formula; symmetry; method; density of states at the Fermi level [per eV per atom]
Fe2HfSb; P63/mmc; r²SCAN; 0.55
Co4ZnGe2; R-3m; r²SCAN; 0.43